{"formula": "Fe2GaO6", "sg": "P321", "xc": "r²SCAN", "calculated band gap [eV]": 0.00}
{"formula": "HgIn2S4", "sg": "Fd-3m", "experimental value": "band gap 2.0 eV (spinel)", "xc": "HSE06", "calculated band gap [eV]": 1.42}
{"formula": "Co2FeO4", "sg": "Imma", "xc": "HSE06", "calculated band gap [eV]": 2.27}
{"formula": "Hf3Ni4Ge4", "sg": "Immm", "xc": "LDA", "calculated band gap [eV]": 0.00}